First-principles data

Compound; Symmetry; measured; Method; Remark; Calculated maximum bandgap in the neighbourhood of the Fermi energy [eV]; Calculated gap between the highest occupied and lowest unoccupied levels [eV]
monoclinic WO₃; No. 14; band gap 2.7 eV; evGW0@r2SCAN; doubtful: the k-mesh, or the interpolation on it, may be too coarse; 2.748; 2.748